First-principles data

According to r2SCAN, the silicon–nitrogen complex (Si$_{\mathrm{In}}$–N$_{\mathrm{O}}$) in cubic indium oxide (charge +3, C1 symmetry, local vibrational mode: the 6th highest of 6, mostly of atoms other than the defect's N and Si, in a phonon gap) (remark: may lie within the host's longitudinal optical band) has a modal KE fraction (O neighbour, 1.74 Å from defect Si) of 0.16, a modal KE fraction (O neighbour, 1.73 Å from defect Si) of 0.08, a kinetic energy distribution (KED) fraction for the Si atom in the defect of 0.08, a fraction of the mode's kinetic energy on an O atom 1.83 Å from the defect's Si (larger fraction of 2 such atoms) of 0.07 and a mode kinetic energy fraction on O at 1.83 Å from the defect Si atom (lower value of 2 such neighbors) of 0.04.
At the r2SCAN level, Al on Si's site next to C on Si's site in alpha-quartz SiO2 [P3221] (charge -1, C1 symmetry, local vibrational mode: the 2nd highest of 5, in a phonon gap) shows a modal KE fraction (O neighbour, 1.43 Å from defect C) of 0.33, a kinetic energy distribution (KED) fraction for the C atom in the defect of 0.23, a modal KE fraction (O neighbour, 1.41 Å from defect C) of 0.14, a squared amplitude of the normalized mass-weighted eigenvector on a nearby Si atom (larger value of 2 such atoms) of 0.12, a mode kinetic energy fraction on the smaller contributor of 2 nearby Si atoms of 0.03 and a vibration angle of the defect's C atom with respect to the c-axis of 59 deg.